DFT results

Crystal; Space group; Case; Theory; Remark; Formation energy [eV]
Al2InIr3; P4/mmm, No. 123; neutral Ir on the Al site, pure-element reservoirs, 24-atom supercell; SevenNet-0 (machine-learned potential); -; 2.47
Ga3In3P4As2; Pmm2, No. 25; neutral P on the As site (next to 4 In), pure-element reservoirs, 24-atom supercell; LDA; doubtful: it includes the strain energy of another functional's geometry; -0.05
Sn3AuTe4; R3m, No. 160; neutral C interstitial defect, pure-element reservoirs, 32-atom supercell; r2SCAN; -; 4.10
Ag2K3RbSb2; Pm, No. 6; neutral Sb on the Ag site, pure-element reservoirs, 32-atom supercell; LDA; doubtful: it includes the strain energy of another functional's geometry; 0.41
BiCa3O6; R-3, No. 148; neutral Ca on the Bi site (site 1 of 2), pure-element reservoirs, 40-atom supercell; r2SCAN; doubtful: two programs disagree under PBEsol; 2.69
AlIn5P4Sb2; Pmm2, No. 25; neutral Sb on the In site (next to 2 P and 2 Sb), pure-element reservoirs, 24-atom supercell; PBEsol; -; 1.44
Ga2PSb; P1, No. 1; neutral Ga on the Sb site (site 1 of 2), pure-element reservoirs, 32-atom supercell; PET-OMat-S (machine-learned potential); -; 1.06
AlRuZr; Cmcm, No. 63; neutral Ru monovacancy, pure-element reservoirs, 36-atom supercell; r2SCAN+D3(BJ)-ATM; -; 2.44
ZnCd2MgSe4; Pm, No. 6; neutral Zn on the Mg site, pure-element reservoirs, 32-atom supercell; PBEsol; -; 1.19
YLiB4H16; P-42m, No. 111; neutral B monovacancy, pure-element reservoirs, 44-atom supercell; HSE06+D3(BJ); doubtful: it includes the strain energy of another functional's geometry; 2.83
CuScSrSeTe2; Cmcm, No. 63; neutral Cu on the Se site, pure-element reservoirs, 36-atom supercell; SevenNet-0+D3(BJ) (machine-learned potential); -; 3.09
HfSr4O6; R-3c, No. 167; neutral H interstitial defect, pure-element reservoirs, 44-atom supercell; PBEsol; -; 2.00
GaZn8Mg3; Cm, No. 8; neutral B interstitial defect, pure-element reservoirs, 36-atom supercell; HSE06; doubtful: it includes the strain energy of another functional's geometry; 1.94
LaCu2GaSn; P4/nmm; neutral Cu-on-La antisite, 30-atom cell, from the pure elements; r2SCAN; -; 4.18
Ga4Al2N5P; Cm; neutral P-on-Ga antisite (site 4 of 4), 36-atom cell, from the pure elements; LDA; doubtful: it includes the strain energy of another functional's geometry; 3.44
TiHf5C5N; P2/m; neutral H interstitial, 24-atom cell, from the pure elements; BLYP; doubtful: it includes the strain energy of another functional's geometry; 1.39